At the HISS level, O-site N complexed with added H near the boundary between amorphous Al2O3 and the (001) face of bixbyite In2O3 (0.1 Å inside the bixbyite In2O3 layer, measured from interface 1) (remark: one site in one model; a metastable level in HSE06; the passivant doesn't stay bonded at the defect; the same calculation in HSE06 missed its lab check) shows a thermodynamic charge transition level ε(+1/0) above the valence-band maximum of bixbyite In2O3 of 1.31 eV.